DFT results

crystal, space group, system, method, work function [eV]
orthorhombic NbSi, Cmcm, "(001) slab, half a layer of NbSi termination above NbSi", DFT-r2SCAN, 4.18
orthorhombic Sc₃CuO, Cmcm, "(001) slab, Sc termination above O", DFT-r2SCAN, 3.04
monoclinic Sr₂MgReO₆, C2/m, "(201̄) slab, Mg termination above SrO₂", DFT-r2SCAN, 2.66
Y3Si, Pnma, "(010) surface, ending in Y over YSi", DFT-r2SCAN, 2.86
monoclinic TaW₈Mo₃, C2/m, "(201̄) slab, half a layer of W termination above Mo and Ta", DFT-r2SCAN, 3.93
Sc2SeS, R3m, "(10-11) surface, ending in Sc over S", DFT-r2SCAN, 3.25
tetragonal LuZrSb, I4/mmm, "(101) slab, half a layer of Zr termination above Lu", DFT-r2SCAN, 3.17
rhombohedral HgInAsSe, R3m, "(0001) slab, As termination above In", r2SCAN+rVV10, 5.79
hexagonal Zr₅ZnSb₃, P6₃/mcm, "(0001) slab, Zr (out of Zr₂Zn) termination above Zr₃Sb₃", DFT-r2SCAN, 3.18
Ba2SrSnO, Imma, "(121) surface, ending in BaSr over Ba2Sn2O2", r2SCAN+rVV10, 1.77
Sr8AuN4, R-3m, "(01-12) surface, ending in 2 Sr over 2 N", r2SCAN+rVV10, 2.35
tetragonal ZrIn, P4/mmm, "(100) slab, In termination above Zr", DFT-r2SCAN, 4.17
hexagonal LiDySn, P6₃mc, "(0001) slab, 3 Li termination above Sn", DFT-r2SCAN, 3.81
orthorhombic Hf₂ZrN, Cmmm, "(110) slab, Zr termination above Hf", DFT-r2SCAN, 3.12
orthorhombic RhZn₅, Immm, "(103) slab, RhZn₅ termination above RhZn₅", DFT-r2SCAN, 4.63
ThRu4P12, Im-3, "(211) surface, ending in Ru (out of ThRu2) over P", DFT-r2SCAN, 4.38
CaCuSn3, Cmmm, "(131) surface, ending in CuSn3 over 2 Ca", DFT-r2SCAN, 3.98
tetragonal ordered Mg₀.₂Hg₀.₈Se, I4̄m2, "(103) slab, Se termination above Mg", r2SCAN+rVV10, 6.28
YNi2B2C, I4/mmm, "(112) surface, ending in B over YNi2C", DFT-r2SCAN, 3.99
Ca5Ir3O12, P-62m, "(10-10) surface, ending in O over O and CaIr", DFT-r2SCAN, 5.16
Co2Si-type Sr₂Ge, -, "(101) slab, Sr termination above Ge", DFT-r2SCAN, 2.54
tetragonal MnAlSi, I4mm, "(101) slab, Si termination above Mn", DFT-r2SCAN, 4.95
La2RhCuZn4, Amm2, "(100) surface, ending in Zn over Zn and LaRh", DFT-r2SCAN, 3.71
NdPt5, P6/mmm, "(10-10) surface, ending in half a plane of NdPt over Pt", DFT-r2SCAN, 3.42
GdRh3B2, P6/mmm, "(10-10) surface, ending in GdRh over B", DFT-r2SCAN, 4.11
tetragonal La₂RhBi₄, P4̄m2, "(101) slab, Bi termination above Bi and La", r2SCAN+rVV10, 4.44
orthorhombic Cu₂AuGa, Pmmn, "(100) slab, Cu₂AuGa termination above Cu₂AuGa", DFT-r2SCAN, 4.85
cubic Ti₃MoN₄, Pm3̄m, "(210) slab, half a layer of Ti₂N₂ termination above TiMoN₂", DFT-r2SCAN, 3.03
tetragonal Cu₃Al, I4/mmm, "(101) slab, half a layer of Cu termination above Cu and Al", DFT-r2SCAN, 4.31
orthorhombic Bi₃PtO₇, C222₁, "(001) slab, Bi₂O₃ termination above 2 O", DFT-r2SCAN, 4.68
monoclinic Nb₁₅MoO₄₁, C2, "(201̄) slab, O (out of 4 O) termination above Nb, half a layer of O, Nb, 2 O and NbO", DFT-r2SCAN, 5.27
orthorhombic RhCuGa₂, Cmme, "(110) slab, RhCuGa₂ termination above RhCuGa₂", DFT-r2SCAN, 4.73